Computed values

When orthorhombic La₃AgO [Cmcm] is calculated with r²SCAN+rVV10, the mean atoms-in-molecules (AIM) charge on La is 1.01 e, the mean atoms-in-molecules (AIM) charge on Ag is -1.59 e and the mean atoms-in-molecules (AIM) charge on O is -1.45 e.
When K4ScPu3O12 [I4/m] is calculated with r²SCAN+U, the mean atoms-in-molecules (AIM) charge on K is 0.85 e, the mean atoms-in-molecules (AIM) charge on Sc is 2.14 e, the mean atoms-in-molecules (AIM) charge on Pu is 2.67 e and the mean atoms-in-molecules (AIM) charge on O is -1.13 e.
When orthorhombic Zr₄Co₃Zn [Pmm2] is calculated with r2SCAN meta-GGA, the mean atoms-in-molecules (AIM) charge on Zr is 1.33 e, the mean atoms-in-molecules (AIM) charge on Co is -1.40 e and the mean atoms-in-molecules (AIM) charge on Zn is -1.11 e.
We ran r2SCAN meta-GGA on tetragonal GdCdSn₂ [P4/mmm] and found that its mean atoms-in-molecules (AIM) charge on Gd is 1.37 e, its mean atoms-in-molecules (AIM) charge on Cd is -0.16 e and its mean atoms-in-molecules (AIM) charge on Sn is -0.61 e.
We ran r2SCAN meta-GGA on orthorhombic Cr₅Rh [Cmmm] and found that its mean atoms-in-molecules (AIM) charge on Cr is 0.25 e and its mean atoms-in-molecules (AIM) charge on Rh is -1.24 e.
When TlCu5V3O13 [P-1] is calculated with r²SCAN+U, the mean atoms-in-molecules (AIM) charge on Tl is 0.84 e, the mean atoms-in-molecules (AIM) charge on Cu is 1.28 e, the mean atoms-in-molecules (AIM) charge on V is 2.27 e and the mean atoms-in-molecules (AIM) charge on O is -1.08 e.
We ran r2SCAN meta-GGA on melilite-type Sr₂ZnSi₂O₇ and found that its mean atoms-in-molecules (AIM) charge on Sr is 1.67 e, its mean atoms-in-molecules (AIM) charge on Zn is 1.35 e, its mean atoms-in-molecules (AIM) charge on Si is 3.30 e and its mean atoms-in-molecules (AIM) charge on O is -1.61 e.
When orthorhombic Fe₃Pd₂Pt [Cmmm] is calculated with r2SCAN meta-GGA, the mean atoms-in-molecules (AIM) charge on Fe is 0.65 e, the mean atoms-in-molecules (AIM) charge on Pd is -0.51 e and the mean atoms-in-molecules (AIM) charge on Pt is -0.92 e.
We ran r2SCAN meta-GGA on tetragonal Ca₂Cu₂Ag [P4/mbm] and found that its mean atoms-in-molecules (AIM) charge on Ca is 1.34 e, its mean atoms-in-molecules (AIM) charge on Cu is -0.91 e and its mean atoms-in-molecules (AIM) charge on Ag is -0.87 e.
When monoclinic Cs₃NaAu₂As₂ [Pm] is calculated with r²SCAN+rVV10, the mean atoms-in-molecules (AIM) charge on Cs is 0.70 e, the mean atoms-in-molecules (AIM) charge on Na is 0.81 e, the mean atoms-in-molecules (AIM) charge on Au is -0.54 e and the mean atoms-in-molecules (AIM) charge on As is -0.91 e.
When tetragonal TiGaAl₂ [P4/mmm] is calculated with r2SCAN meta-GGA, the mean atoms-in-molecules (AIM) charge on Ti is 0.93 e, the mean atoms-in-molecules (AIM) charge on Ga is -1.25 e and the mean atoms-in-molecules (AIM) charge on Al is 0.16 e.
When monoclinic BiCuF₅ [C2/c] is calculated with r²SCAN+U, the mean atoms-in-molecules (AIM) charge on Bi is 2.30 e, the mean atoms-in-molecules (AIM) charge on Cu is 1.47 e and the mean atoms-in-molecules (AIM) charge on F is -0.75 e.
We ran r²SCAN+rVV10 on triclinic C₁₂H₂₀CuN₁₂Na₂O₁₈ [P1̄] and found that its mean atoms-in-molecules (AIM) charge on Na is 0.91 e, its mean atoms-in-molecules (AIM) charge on Cu is 1.19 e, its mean atoms-in-molecules (AIM) charge on C is 1.99 e, its mean atoms-in-molecules (AIM) charge on O is -1.26 e, its mean atoms-in-molecules (AIM) charge on N is -1.34 e and its mean atoms-in-molecules (AIM) charge on H is 0.59 e.
We ran r²SCAN+rVV10 on tetragonal KIBr₄ [I4/mcm] and found that its mean atoms-in-molecules (AIM) charge on K is 0.85 e, its mean atoms-in-molecules (AIM) charge on I is 0.86 e and its mean atoms-in-molecules (AIM) charge on Br is -0.43 e.
When Sc3Rh4Al [R-3m] is calculated with r2SCAN meta-GGA, the mean atoms-in-molecules (AIM) charge on Sc is 1.58 e, the mean atoms-in-molecules (AIM) charge on Rh is -1.57 e and the mean atoms-in-molecules (AIM) charge on Al is 1.54 e.
We ran r2SCAN meta-GGA on NaBa2TcH6 [Fm-3m] and found that its mean atoms-in-molecules (AIM) charge on Na is 0.82 e, its mean atoms-in-molecules (AIM) charge on Ba is 1.35 e, its mean atoms-in-molecules (AIM) charge on Tc is 0.23 e and its mean atoms-in-molecules (AIM) charge on H is -0.62 e.